Computed values

Compound & Space group & Theory & Result \\
\hline
Mg2TaN3 & No. 36 & r2SCAN meta-GGA & electronic dielectric constant 4.89; frequency of the lowest Γ-point optical mode 136 cm-1; max. Gamma-point phonon frequency (incl. LO/TO splitting) 873 cm-1; mean wavenumber of the polar vibrational modes 444 cm-1 \\
Na3TlF6 & No. 14 & r2SCAN meta-GGA & electronic dielectric constant 2.13; frequency of the lowest Γ-point optical mode -45 cm-1; max. Gamma-point phonon frequency (incl. LO/TO splitting) 488 cm-1 \\
InTeCl (indium telluride chloride) & No. 58 & r2SCAN meta-GGA & electronic dielectric constant 5.79 \\
Li2MgCl4 & No. 33 & r2SCAN meta-GGA & electronic dielectric constant 2.36; frequency of the lowest Γ-point optical mode 33 cm-1; max. Gamma-point phonon frequency (incl. LO/TO splitting) 426 cm-1 \\